{"compound": "NiAlS2", "space_group": "I212121", "method": "r2SCAN+U and HSE06", "remark": "signs depend on the cell's orientation", "e14 [C/m²]": 0.11, "e16 [C/m²]": -0.18, "e21 [C/m²]": -0.07, "e22 [C/m²]": -0.15, "e23 [C/m²]": 0.02, "e25 [C/m²]": 0.04}
{"compound": "monoclinic Zn2Ge2AsP3", "space_group": "C2, no. 5", "method": "r2SCAN", "remark": "signs depend on the cell's orientation", "e34 [C/m²]": 0.06, "e36 [C/m²]": 0.03}
{"compound": "monoclinic Bi(HSeO3)(SeO3)", "space_group": "Cc, no. 9", "method": "r2SCAN+rVV10 and r2SCAN", "remark": "signs depend on the cell's orientation", "e31 [C/m²]": 0.61, "e32 [C/m²]": 0.04, "e33 [C/m²]": 0.40, "e35 [C/m²]": 0.34}
{"compound": "orthorhombic CdZnS2", "space_group": "Pmc21, no. 26", "method": "r2SCAN", "remark": "signs depend on the cell's orientation", "e15 [C/m²]": -0.17, "e24 [C/m²]": -0.17, "e31 [C/m²]": -0.20, "e32 [C/m²]": -0.22, "e33 [C/m²]": 0.33}
{"compound": "tetragonal B2AsP", "space_group": "P-4m2, no. 115", "method": "r2SCAN", "remark": "signs depend on the cell's orientation", "e15 [C/m²]": -0.16, "e31 [C/m²]": -0.16}
{"compound": "monoclinic YAgTeSe", "space_group": "P21, no. 4", "method": "r2SCAN+rVV10 and r2SCAN", "remark": "signs depend on the cell's orientation", "e14 [C/m²]": 0.48, "e16 [C/m²]": -0.04, "e21 [C/m²]": -0.05, "e22 [C/m²]": -0.04, "e23 [C/m²]": 0.23, "e25 [C/m²]": 0.00}
{"compound": "NbSeO5", "space_group": "P1", "method": "r2SCAN+rVV10 and r2SCAN", "remark": "signs depend on the cell's orientation", "e31 [C/m²]": 0.37, "e32 [C/m²]": -0.14, "e33 [C/m²]": 1.68, "e34 [C/m²]": 0.61, "e35 [C/m²]": 0.91, "e36 [C/m²]": 0.37}
{"compound": "triclinic ZnInGaSeS3", "space_group": "P1, no. 1", "method": "r2SCAN", "remark": "signs depend on the cell's orientation", "e21 [C/m²]": 0.02, "e22 [C/m²]": 0.02, "e23 [C/m²]": 0.02, "e24 [C/m²]": -0.09, "e25 [C/m²]": -0.16, "e26 [C/m²]": 0.01}
{"compound": "triclinic BaAg2GeTeS3", "space_group": "P1, no. 1", "method": "r2SCAN+rVV10 and r2SCAN", "remark": "signs depend on the cell's orientation", "e11 [C/m²]": -0.48, "e12 [C/m²]": -0.08, "e13 [C/m²]": -0.35, "e14 [C/m²]": 0.06, "e15 [C/m²]": 0.05, "e16 [C/m²]": 0.07}
{"compound": "orthorhombic SrCaZnAs2", "space_group": "Cmc21, no. 36", "method": "r2SCAN+rVV10 and r2SCAN", "remark": "signs depend on the cell's orientation", "e15 [C/m²]": 0.13, "e24 [C/m²]": 0.34, "e31 [C/m²]": 0.15, "e32 [C/m²]": 0.73, "e33 [C/m²]": -1.10}
{"compound": "rhombohedral Mg2FeNbO6", "space_group": "R3, no. 146", "method": "r2SCAN+U and HSE06", "remark": "signs depend on the cell's orientation", "e11 [C/m²]": -0.06, "e14 [C/m²]": 0.22, "e15 [C/m²]": 1.50, "e22 [C/m²]": 0.64, "e31 [C/m²]": 0.40, "e33 [C/m²]": 1.37}
{"compound": "CuAl5Se8", "space_group": "C2", "method": "r2SCAN", "remark": "signs depend on the cell's orientation", "e34 [C/m²]": -0.07, "e36 [C/m²]": 0.01}
{"compound": "monoclinic Na2ZnSi3O8", "space_group": "P21, no. 4", "method": "r2SCAN", "remark": "signs depend on the cell's orientation", "e34 [C/m²]": 0.03, "e36 [C/m²]": 0.07}
{"compound": "cubic Ag3TaSe4", "space_group": "P-43m, no. 215", "method": "r2SCAN+rVV10 and r2SCAN", "remark": "signs depend on the cell's orientation", "e14 [C/m²]": -0.06}
{"compound": "monoclinic Ca4LaO(BO3)3", "space_group": "Cm, no. 8", "method": "r2SCAN", "remark": "signs depend on the cell's orientation", "e11 [C/m²]": 0.26, "e12 [C/m²]": 0.38, "e13 [C/m²]": -0.13, "e15 [C/m²]": 0.29, "e24 [C/m²]": 0.36, "e26 [C/m²]": 0.89}
{"compound": "ZnCl2", "space_group": "I-42d", "method": "r2SCAN+rVV10 and r2SCAN", "remark": "signs depend on the cell's orientation", "e14 [C/m²]": 0.13, "e36 [C/m²]": 0.22}
{"compound": "monoclinic Zn3GeTe2F6", "space_group": "C2, no. 5", "method": "r2SCAN", "remark": "signs depend on the cell's orientation", "e14 [C/m²]": 0.20, "e16 [C/m²]": 0.31, "e21 [C/m²]": 0.32, "e22 [C/m²]": -0.05, "e23 [C/m²]": -0.03, "e25 [C/m²]": 0.09}
{"compound": "monoclinic Cu2Ga2Te3S", "space_group": "C2, no. 5", "method": "r2SCAN+rVV10 and r2SCAN", "remark": "signs depend on the cell's orientation", "e34 [C/m²]": -0.02, "e36 [C/m²]": -0.04}
{"compound": "HgZnS2", "space_group": "Pmn21", "method": "r2SCAN", "remark": "signs depend on the cell's orientation", "e15 [C/m²]": 0.36, "e24 [C/m²]": -0.44, "e31 [C/m²]": 0.41, "e32 [C/m²]": -0.29, "e33 [C/m²]": 0.03}
{"compound": "rhombohedral Cd2TeS", "space_group": "R3m, no. 160", "method": "r2SCAN+rVV10 and r2SCAN", "remark": "signs depend on the cell's orientation", "e15 [C/m²]": -0.09, "e22 [C/m²]": -0.13, "e31 [C/m²]": -0.03, "e33 [C/m²]": 0.30}
{"compound": "monoclinic SrSn3Se4", "space_group": "Pm, no. 6", "method": "r2SCAN+rVV10 and r2SCAN", "remark": "signs depend on the cell's orientation", "e11 [C/m²]": -0.29, "e12 [C/m²]": 0.12, "e13 [C/m²]": 0.17, "e15 [C/m²]": -0.36, "e24 [C/m²]": -0.49, "e26 [C/m²]": -0.13}
{"compound": "Ag3AsS4", "space_group": "Pmn21", "method": "r2SCAN", "remark": "signs depend on the cell's orientation", "e15 [C/m²]": 0.16, "e24 [C/m²]": 0.20, "e31 [C/m²]": 0.09, "e32 [C/m²]": 0.28, "e33 [C/m²]": -0.65}
{"compound": "ε-InSe", "method": "r2SCAN+rVV10 and r2SCAN", "remark": "signs depend on the cell's orientation", "e22 [C/m²]": 0.00}
{"compound": "orthorhombic CsSb", "space_group": "P212121, no. 19", "method": "r2SCAN+rVV10 and r2SCAN", "remark": "signs depend on the cell's orientation", "e14 [C/m²]": 0.05, "e25 [C/m²]": 0.17, "e36 [C/m²]": -0.01}
{"compound": "tetragonal CdIn2SiAs4", "space_group": "I-42m, no. 121", "method": "r2SCAN+rVV10 and r2SCAN", "remark": "signs depend on the cell's orientation", "e14 [C/m²]": -0.08, "e36 [C/m²]": 0.08}
{"compound": "triclinic Sr2RhRuO8", "space_group": "P1, no. 1", "method": "r2SCAN and HSE06", "remark": "signs depend on the cell's orientation", "e21 [C/m²]": -0.26, "e22 [C/m²]": 1.35, "e23 [C/m²]": 0.11, "e24 [C/m²]": -0.11, "e25 [C/m²]": -0.27, "e26 [C/m²]": -0.17}
{"compound": "trigonal Cd2TeSe", "space_group": "P3m1, no. 156", "method": "r2SCAN+rVV10 and r2SCAN", "remark": "signs depend on the cell's orientation", "e15 [C/m²]": 0.11, "e22 [C/m²]": -0.08, "e31 [C/m²]": 0.11, "e33 [C/m²]": -0.24}
{"compound": "orthorhombic CuHgSI", "space_group": "Pna21, no. 33", "method": "r2SCAN+rVV10 and r2SCAN", "remark": "signs depend on the cell's orientation", "e15 [C/m²]": 0.19, "e24 [C/m²]": 0.23, "e31 [C/m²]": -0.03, "e32 [C/m²]": 0.20, "e33 [C/m²]": 0.27}
{"compound": "triclinic FeGe4P4", "space_group": "P1, no. 1", "method": "r2SCAN", "remark": "signs depend on the cell's orientation", "e31 [C/m²]": 0.03, "e32 [C/m²]": -0.02, "e33 [C/m²]": 0.15, "e34 [C/m²]": 0.05, "e35 [C/m²]": -0.09, "e36 [C/m²]": 0.07}
{"compound": "triclinic SnV3O8", "space_group": "P1, no. 1", "method": "PBEsol+U", "remark": "signs depend on the cell's orientation", "e31 [C/m²]": -0.23, "e32 [C/m²]": -0.71, "e33 [C/m²]": -0.94, "e34 [C/m²]": -0.23, "e35 [C/m²]": 0.14, "e36 [C/m²]": -0.37}
{"compound": "Ag3Cu3P2S8", "space_group": "P1", "method": "r2SCAN", "remark": "signs depend on the cell's orientation", "e21 [C/m²]": -0.04, "e22 [C/m²]": 0.07, "e23 [C/m²]": -0.03, "e24 [C/m²]": -0.02, "e25 [C/m²]": -0.01, "e26 [C/m²]": -0.13}
{"compound": "BiNiRhO6", "space_group": "P42nm", "method": "r2SCAN+U and PBEsol+U", "remark": "signs depend on the cell's orientation", "e15 [C/m²]": -0.69, "e31 [C/m²]": -0.29, "e33 [C/m²]": 0.45}